Calculated properties

crystal	symmetry	case	theory	result	experiment
ZnSe	P4/nmm, #129	-	r2SCAN+D3(BJ)	theoretical density 5.418 g/cm^3; ⟨dNN⟩ 2.502 Å; lattice parameter along the a axis 4.069 Å; shortest Zn nearest-neighbor distance 2.502 Å	ZnSe (F-43m): density = 5.27 g/cm³ (300 K)
IrO2	Fm-3m, #225	lattice fixed to that of HfO2	DFT (PBEsol)	net magnetic moment μ 0.0 μB/atom	-